Compound & Space group & System & Theory & Remark & Defect pairing energy (negative when pairing is favourable) [eV] \\
\hline
Ta7GeCo4 & Imma & far pair & DFT-HSE06 & doubtful: it includes the strain energy of another functional's geometry & -0.009 \\
Ta₂PTe₇I₂ & P1, No. 1 & distant dopant pair & DFT (LDA) & doubtful: it includes the strain energy of another functional's geometry & -0.312 \\
Ge₈Ru₂AsP₇ & P1, No. 1 & intermediate defect pair & DFT-PBEsol & doubtful: the reference from which the result counts may be unsound & 0.048 \\
Sc₂Co₇NiAl₂ & P2₁, No. 4 & intermediate defect pair & optPBE-vdW & doubtful: it includes the strain energy of another functional's geometry & 0.023 \\